Calculations on LaMg6Sn2 (P4/mmm) with r2SCAN yield an interband contribution to ε$_{2}$ at 3 eV of 11 and an interband contribution to ε$_{2}$ at 5 eV of 3.9. With r2SCAN, we obtain for Zr$_{6}$CoZn (#139) a Zr 4d orbital occupancy per atom of 3.2, an occupied Zr 4d band center relative to the Fermi level of -1.55 eV, a Co 3d orbital occupancy per atom of 7.7, an occupied Co 3d band center relative to the Fermi level of -2.39 eV, a Zn 3d orbital occupancy per atom of 9.9 and an occupied Zn 3d band center relative to the Fermi level of -7.48 eV. Calculations on TlIn$_{2}$GaF$_{6}$ (#148) with r2SCAN yield an E$_{hull}$ of 42 meV per atom, an atomization energy per atom of 3.79 eV/atom, a theoretical density of 5.76 g/cm3 and a formation energy E$_{f}$ calculated with spin–orbit coupling (SOC) of -2.267 eV/atom. Calculations on ScCuZn$_{2}$ (#63) with r2SCAN yield a size of the Cu NMR quadrupolar coupling C$_{Q}$ of 21.8 MHz, a highest Cu NQR frequency of 11.1 MHz, a Zn-site V$_{zz}$ of -2.79 ×10²¹ V/m², a η$_{Q}$(Zn) of 0.96, a size of the Zn NMR quadrupolar coupling C$_{Q}$ of 8.23 MHz and a highest Zn NQR frequency of 2.19 MHz. With r2SCAN, we obtain for Li4InRh3O8 (R-3m) a m$_{h}$ (∥ ab) of 2.2 m₀ and a c-axis hole mass m$_{h}$,c of 4.7 m₀. With r2SCAN+rVV10 shifted to the HSE06 gap, we obtain for FrH2Cl3 (C2/c) a refractive index n (λ → ∞) of 1.68, an electronic part of the relative permittivity (ε$_{el}$) of 2.82, an optical constant n at 589 nm of 1.70, a long-wavelength birefringence of 0.143, a birefringence value (Δn) at λ = 589 nm of 0.152 and an Abbe number V$_{d}$ of 49. Calculations on CoMn$_{2}$Ti$_{2}$S$_{8}$ (#12) with r2SCAN yield a stiffness coefficient c$_{46}$ of -7.4 GPa. With r2SCAN, we obtain for Sr$_{2}$Ni$_{3}$PdSn$_{4}$ (#115) an intraband plasma frequency of 4.40 eV, a v$_{F}$,rms of 5.48 ×10⁵ m/s, a λ × ρ$_{0}$ of 14.3 ×10⁻¹⁶ Ω m², a minimum plasma energy ħω_p of 3.22 eV, a ħω_p (max) of 4.88 eV and a figure of merit ρλ along the optimal transport axis of 11.3 ×10⁻¹⁶ Ω m². With r2SCAN+rVV10, we obtain for C$_{4}$H$_{6}$N$_{6}$O$_{6}$ (#2) a density of states effective mass for electrons of 3.1 m₀, a conduction band effective density of states N$_{c}$ at 300 K of 1.4e+20 cm^-3, an energy difference between the first and second conduction bands of 0.05 eV, a hole effective mass of 2.3 m₀, a density of states effective mass of holes of 2.3 m₀ and a VB effective density of states at 300 K of 8.8e+19 cm^-3. Calculations on Tl$_{3}$NdTm$_{2}$Se$_{6}$ (#12) with r2SCAN+rVV10 (remark: 4f levels left out) yield a theoretical E$_{g}$^dir of 1.75 eV, a theoretical band gap with SOC of 1.34 eV and a theoretical minimum direct band gap with spin-orbit coupling of 1.58 eV. With r2SCAN+rVV10, we obtain for Rb$_{2}$AgCrS$_{4}$ (#70) an electron effective mass of 11.00 m₀. With r2SCAN, we obtain for Sr$_{3}$Sn$_{2}$ (#127) a ΔE$_{f}$ of -0.7 eV/atom. Calculations on HfTi5Ru4 (P4/mmm) with r2SCAN yield an average Bader volume per Hf atom of 21.9 Å³, an average Bader volume per Ti atom of 10.1 Å³ and an average Bader volume per Ru atom of 20.3 Å³. With r2SCAN+rVV10, we obtain for C12H36AlCl3O6S6 (#148) a density of states effective mass for electrons of 7.0 m₀, a conduction band effective density of states N$_{c}$ at 300 K of 4.6e+20 cm^-3, an energy difference between the first and second conduction bands of 0.47 eV, a hole effective mass of 20 m₀, a density of states effective mass of holes of 19 m₀ and a VB effective density of states at 300 K of 2e+21 cm^-3. With r2SCAN+U, we obtain for V(SeO$_{3}$)$_{2}$ (#14) a m$_{h}$* (19° from c) of 1.7 m₀, a hole effective mass at 19° from the normal to the bc plane of 5.0 m₀ and a m$_{h}$* (∥ b) of 5.5 m₀. With r2SCAN, we obtain for La$_{2}$Pd$_{6}$Au (#164) a size of the Pd NMR quadrupolar coupling C$_{Q}$ of 167 MHz and a highest Pd NQR frequency of 44.1 MHz.